At the LDA on r2SCAN+rVV10 geometries level, La in place of Hf at the 180° domain wall on (010) in polar orthorhombic (Pca21) HfO2 (with the tetragonal pattern reversed and the polar layers in register, which is locally Pbca, charge -1, defect at (0, 0, 0) of the non-polar parent's cell, one defect per 106 Å² of wall, wall moving with oxygen crossing the cation plane) (remark: not checked against measurements) shows an intrinsic domain-wall motion barrier (no defect) for the same wall area of 1.542 eV.

At the r2SCAN+rVV10 level, a missing O atom at the (010) 180° domain wall of ferroelectric orthorhombic HfO2 (space group Pca2₁) (same tetragonal distortion in both domains, no polar-layer offset, q = +1, defect at nonpolar parent coordinates (0.25, 0.75, 0.25), 3-coordinate O site, 53 Å² of DW per defect, DW motion without O leaving its cation tetrahedron) (remark: not checked against measurements) shows an intrinsic domain-wall motion barrier (no defect) for the same wall area of 0.264 eV.

According to HSE06 on r2SCAN+rVV10 geometries, Y impurity replacing Hf at the 180° DW on (010) in the polar o-phase (Pca2_1) of Hf0.5Zr0.5O2 (with the tetragonal pattern kept and the polar layers in register, cations ordered in planes that alternate along c, at +1% biaxial strain across the polar axis, charge -1, defect at (0, 0, 0) of the non-polar parent's cell, one defect per 53 Å² of wall, wall moving with oxygen staying in its cation tetrahedron) (remark: not checked against measurements) has an intrinsic domain-wall motion barrier (no defect) for the same wall area of 0.206 eV.